Computed values

crystal & space group & theory & result \\
\hline
Ta2S5 & C2/c & MACE-MPA-0 (machine-learned potential) & shear modulus (Hill average) 22.19 GPa; Young's modulus (Hill average) 55.43 GPa; Poisson's ratio (Hill average) 0.249; longitudinal speed of sound in a polycrystal 3.425 km/s; transverse speed of sound in a polycrystal 1.980 km/s; elastic Debye temperature 233.9 K \\
Nb3 Zn2 & I4/mmm, no. 139 & PET-MAD-S 1.6 (machine-learned potential) & shear modulus (Hill average) 29.24 GPa; Young's modulus (Hill average) 81.25 GPa; elastic constant C11 163.5 GPa; elastic constant C12 107.7 GPa; elastic constant C13 86.90 GPa; elastic constant C33 211.8 GPa \\
P4 S1 Sc5 & I4/mmm, no. 139 & PET-OMat-S (machine-learned potential) & shear modulus (Hill average) 60.52 GPa; Young's modulus (Hill average) 149.4 GPa; elastic constant C11 169.3 GPa; elastic constant C12 79.54 GPa; elastic constant C13 32.25 GPa; elastic constant C33 217.2 GPa \\
LiTmS2 & R-3m & PET-OMat-S (machine-learned potential) & shear modulus (Hill average) 29.29 GPa; Young's modulus (Hill average) 73.50 GPa; elastic constant C11 118.7 GPa; elastic constant C12 32.03 GPa; elastic constant C13 21.65 GPa; elastic constant C33 75.20 GPa \\